Simulation summary

Formula & Space group & Method & Total magnetic moment per atom [μB/atom] \\
\hline
MgCu2F6 & P-31m, #162 & vdW-DF-cx & 0.22 \\